Simulation summary

Within r²SCAN, Zr₃ScSb₂ (I4mm) is found to have a magnetic moment of 0.00 μB per atom.

rock-salt ThN (Fm-3m) was studied in r²SCAN, where its magnetic moment equals 0.00 μB per atom.

Al₃La₆S₁₄ (P3) was studied in r²SCAN, where its magnetic moment equals 0.00 μB per atom.

GaZr (I4₁/amd) was studied in r²SCAN, where its magnetic moment equals 0.00 μB per atom.

Ti6Ga2H (Fm-3m) was studied in r²SCAN, where its magnetic moment equals 0.00 μB per atom.

Within r²SCAN, alpha-alumina (R-3c) is found to have a magnetic moment of 0.00 μB per atom.

Within r2SCAN+rVV10, LuSeO₃F (P-1) is found to have a magnetic moment of 0.00 μB per atom.

Within r²SCAN, FeMn₃Ge₂ (Amm2) is found to have a magnetic moment of 0.00 μB per atom.

Within r²SCAN, orthorhombic lanthanum scandate (Pnma) is found to have a magnetic moment of 0.00 μB per atom.

LaSr₂Si₄ (Immm) was studied in r²SCAN, where its magnetic moment equals 0.00 μB per atom.

Li2ThPt2 (I4/mmm) was studied in r²SCAN, where its magnetic moment equals 0.00 μB per atom.

Within r²SCAN, La2Ni4ZnGe3 (P-4m2) is found to have a magnetic moment of 0.00 μB per atom.

Within r²SCAN, MnNi3Ge2 (P21/m) is found to have a magnetic moment of 0.00 μB per atom.

Within r²SCAN, ScIr3B (Pm-3m) is found to have a magnetic moment of 0.00 μB per atom.

Within r²SCAN, scandium tellurate (Sc₂TeO₆) (P321) is found to have a magnetic moment of 0.00 μB per atom.

Within r²SCAN, ZnHf₂N (P6₃/mmc) is found to have a magnetic moment of 0.00 μB per atom.

Within r²SCAN, ScCuSe₂ (C2/m) is found to have a magnetic moment of 0.00 μB per atom.

Within r²SCAN, V12CoAl3 (Pmmm) (remark: the magnetic order is undecided) is found to have a magnetic moment of 0.00 μB per atom.

aluminum oxyfluoride (AlOF) (Pmmn) was studied in r²SCAN, where its magnetic moment equals 0.00 μB per atom.

Within r²SCAN, FeGe (P4/mmm) is found to have a magnetic moment of 0.00 μB per atom. When FeGe (B20, P213) is measured, the saturation moment per atom is 0.5 μB (bulk, field-saturated helimagnet).

Within r²SCAN, nickel antimonate (NiSb₂O₆) (P4₂/mnm) is found to have a magnetic moment of 0.00 μB per atom.

BaAs₂P (C2/m) was studied in r²SCAN, where its magnetic moment equals 0.00 μB per atom.

GaZn₂O₂N (P6₃mc) was studied in r2SCAN+rVV10, where its magnetic moment equals 0.00 μB per atom.

TaW (Fd-3m) was studied in r²SCAN, where its magnetic moment equals 0.00 μB per atom.

Within r²SCAN, In₅Co₂Zr₄ (P2/m) is found to have a magnetic moment of 0.00 μB per atom.

Hf₂Y₂N₃ (C2/m) was studied in r²SCAN, where its magnetic moment equals 0.00 μB per atom.

SrTa2Sb2O9 (Fmm2) was studied in r²SCAN, where its magnetic moment equals 0.00 μB per atom.

Within r²SCAN, Sc₂BaTe₄ (Pnma) is found to have a magnetic moment of 0.00 μB per atom.

hafnium tin carbide MAX phase (P6₃/mmc) was studied in r2SCAN+rVV10, where its magnetic moment equals 0.00 μB per atom.

Ta2Tc (I4/mmm) was studied in r2SCAN+rVV10, where its magnetic moment equals 0.00 μB per atom.

Within r2SCAN+rVV10, chromium trioxide (CrO₃) (Ama2) is found to have a magnetic moment of 0.00 μB per atom.

Within r²SCAN, Cd₄OS₃ (Pmn2₁) is found to have a magnetic moment of 0.00 μB per atom.